First-principles data

Task: estimate the PBEsol result for PbHgTe<sub>2</sub> (space group C2/m).
Answer: ΔH<sub>f</sub> -0.18 eV/atom

Task: estimate the PBEsol result for Nb2CrFe3 (space group P63/mmc) (+2.4% uniaxial strain along [0001], other dimensions held).
Answer: average nearest-neighbour interatomic distance 2.499 Å, shortest Cr–neighbor distance in the first coordination shell 2.413 Å and longest Cr–neighbour distance in the first coordination sphere 2.413 Å

Q: What does PET-OMAD-S (machine-learned potential) give for In3Ga5P6As2 (space group R3m)?
A: The modulus of rigidity (Hill average) is 34.60 GPa, the aggregate Young's modulus Y (VRH) is 88.74 GPa, the elastic stiffness c11 is 118.5 GPa, the elastic stiffness c12 is 43.97 GPa, the elastic stiffness c13 is 38.01 GPa and the elastic stiffness c33 is 135.8 GPa.

Q: What does SevenNet-0 (machine-learned potential) give for Pb<sub>2</sub>AgCuS<sub>2</sub>F<sub>2</sub> (space group P-4m2)?
A: The atomic volume is 18.5 Å^3/atom.

Task: estimate the PBEsol result for MnGaNO (space group Pca2<sub>1</sub>) (remark: not the ground state).
Answer: ΔH<sub>f</sub> -0.89 eV/atom

Q: What does PBEsol give for rubidium lead bromide (space group R-3c)?
A: The theoretical energy gap is 1.96 eV.

Task: estimate the PBEsol result for Co<sub>9</sub>B<sub>2</sub>Ge<sub>4</sub> (space group I-42m).
Answer: atomic volume 10.5 Å^3/atom

Q: What does HSE06 give for Nb<sub>2</sub>CoAl<sub>3</sub> (space group R-3m) (remark: without LO-TO splitting)?
A: The maximum zone-center phonon frequency (no LO-TO splitting) is 528 cm^-1.

Task: estimate the PBEsol+SOC result for LiErNiSn (space group F-43m).
Answer: theoretical energy gap 0.00 eV

Task: estimate the PET-MAD-S 1.6 (machine-learned potential) result for AuSnSb (space group P4<sub>2</sub>22).
Answer: ΔH<sub>f</sub> 0.05 eV/atom

Q: What does rev-vdW-DF2 give for TiSnPtTe<sub>6</sub> (space group Cm) (ε<sub>biax</sub> = -2.4% in the (010) plane)?
A: The theoretical energy gap is 0.00 eV.

Q: What does r2SCAN+D3(BJ) give for C10H24P2O4 (space group C2/m) (-1% uniaxial strain along [001])?
A: The atomic volume is 9.3 Å^3/atom.